Crystal	Symmetry	Method	Mean spin splitting at the Fermi level in r2SCAN [meV]
Ti10OsSb5	No. 97	r²SCAN with spin-orbit coupling	20